First-principles data

According to EAM (force field), tetragonal Zr4CoNi (I422, tetragonal) has a volume of 18.0 Å³/atom.